Simulation summary

According to HSE06 (partly with r²SCAN force constants) + T-matrix and Boltzmann transport, interstitial O in wurtzite AlN (P63mc) (charge -2, no free-carrier scattering, 1e20 defects/cm³, averaged over directions) (remark: the same calculation in r2SCAN missed its lab check on dopants that give free carriers; the defect's scattering is probably a little low) has a phonon thermal conductivity k_ph at 300 K for a Casimir length of 20 nm of 25.5 W m-1 K-1, a phonon thermal conductivity k_ph at 300 K for a Casimir length of 100 nm of 47.3 W m-1 K-1 and a phonon thermal conductivity k_ph at 300 K for a Casimir length of 1000 nm of 72.5 W m-1 K-1.
At the r²SCAN + T-matrix and Boltzmann transport level, a Li atom occupying a C lattice site (Li_{C}) in 4H-carborundum (4H polytype, quasi-cubic (k) C site, charge +3, Li relaxed off the site, like an interstitial beside a vacancy, no free-carrier scattering, averaged over directions) (remark: this method missed its lab check on dopants that give free carriers; the defect's scattering is probably a little low; rough, as it's largely extrapolated to long waves) shows a lattice thermal conductivity κ_L (300 K, 1e21 defects/cm³) of 67.6 W m-1 K-1.
At the HSE06 (partly with r²SCAN force constants) + T-matrix and Boltzmann transport level, a vacancy on Ga's site in α-Ga2O3 (R-3c) (charge -3, no free-carrier scattering, averaged over directions) (remark: the same calculation in r2SCAN missed its lab check on dopants that give free carriers; the defect's scattering is probably a little low; the change in the bonds probably reaches beyond the atoms calculated; a lower structure may have been missed; this charge state may not be the stable one) shows a lattice thermal conductivity (LTC) with 1 × 10^17 defects/cm^3 at T = 300 K of 14.7 W m-1 K-1, a κ_L at 300 K with 1 × 10¹⁸ defects/cm³ of 14.6 W m-1 K-1, a 300 K lattice thermal conductivity at a defect density of 1E19 cm-3 of 14.2 W m-1 K-1, a phononic thermal conductivity at 300 K with 1 × 10²⁰ defects per cubic centimeter of 11.8 W m-1 K-1 and a lattice thermal conductivity κ_L (300 K, 1e21 defects/cm³) of 6.35 W m-1 K-1.
According to r²SCAN + T-matrix and Boltzmann transport, an As substitutional (As_{C}) in diamond (carbon) (charge +1, no free-carrier scattering) (remark: this method missed its lab check on dopants that give free carriers; rough, as it's largely extrapolated to long waves) has a lattice thermal conductivity κ_L (300 K, 1e21 defects/cm³) of 171 W m-1 K-1.
According to HSE06 (partly with r²SCAN force constants) + T-matrix and Boltzmann transport, a Sb atom occupying a Mg lattice site (Sb_{Mg}) in magnesium monoxide (MgO) (charge +3, no free-carrier scattering, 1e20 defects/cm³) (remark: the same calculation in r2SCAN missed its lab check on dopants that give free carriers; the defect's scattering is probably a little low) has a phonon thermal conductivity k_ph at 300 K for a Casimir length of 20 nm of 15.1 W m-1 K-1, a phonon thermal conductivity k_ph at 300 K for a Casimir length of 100 nm of 22.3 W m-1 K-1 and a phonon thermal conductivity k_ph at 300 K for a Casimir length of 1000 nm of 29.2 W m-1 K-1.
At the r²SCAN + T-matrix and Boltzmann transport level, a La atom occupying a Zn lattice site (La_{Zn}) in IGZO (ZnInGaO4) (R3m) (ordered model, charge +1, no free-carrier scattering, 1e20 defects/cm³) (remark: this method missed its lab check on dopants that give free carriers; the defect's scattering is probably a little low; the real, disordered material conducts heat much less well) shows a 300 K lattice thermal conductivity k_⊥c of 15.8 W m-1 K-1 and a κ_L ∥ c at 300 K of 11.3 W m-1 K-1.
At the PBEsol (partly with r²SCAN force constants) + T-matrix and Boltzmann transport level, a P atom occupying a N lattice site (P_{N}) in boron nitride (BN) (F-43m) (neutral, 1e20 defects/cm³) (remark: the same calculation in r2SCAN missed its lab check) shows a lattice thermal conductivity at 300 K with defect scattering from the mass difference only of 572 W m-1 K-1 and a lattice thermal conductivity at 300 K with defect scattering from force-constant changes only of 695 W m-1 K-1.